Computed values

Task: estimate the HSE06 (partly with r2SCAN force constants) + T-matrix and Boltzmann transport result for La on C's site in C [Fd-3m] (charge -1, no free-carrier scattering) (remark: the same calculation in r2SCAN missed its lab check on dopants that give free carriers; rough, as it's largely extrapolated to long waves; from a small supercell, whose images affect the defect strongly).
Answer: κ_ph (T = 300 K, n_def = 1 × 10²¹ cm⁻³) 86.0 W/mK

Task: estimate the r2SCAN result for a Ga atom (neighbours O at 1.81, 1.89, 1.95 and 2.17 Å; H at 1.58 Å; nearest metal Zn at 2.88 Å; 1.58 Å from the defect) at interstitial H (charge -1; as H on metal; nearest metals Ga at 1.6 Å, Ga at 2.2 Å, In at 2.2 Å, Ga at 2.8 Å and Zn at 3.0 Å) in amorphous InGaZnO4 quenched at 270 K/ps (remark: not checked against measurements; a learned potential made the glass; usually not the lowest form at this charge; without the cell's charged background, about 0.2 eV higher per unit of positive charge; with the core hole its sign may differ).
Answer: Ga 1s binding energy shift without final-state effects, relative to the Ga average in the defect-free film -0.13 eV and initial-state Ga 1s core-level binding energy shift relative to the same atom in the defect-free structure -0.23 eV

Q: What does HSE06 on r2SCAN geometries give for an O atom (bonded to 1 In and 3 Zn at 1.93 to 2.16 Å) in amorphous In-Ga-Zn oxide (In:Ga:Zn = 5:1:3) (defect-free, quenched sample 4) (remark: such values missed their lab check; a learned potential made the glass)?
A: The nuclear quadrupole coupling constant C_Q of ¹⁷O is -2.38 MHz.

Task: estimate the PBEsol result for a Mg(Zn) center in wurtzite ZnO (neutral charge state).
Answer: d_Mg–O (4 nearest O) 1.97 angstrom and longitudinal force constant Φ_L(Mg–O) for the 4 O atoms nearest to Mg 6.4 eV/Å²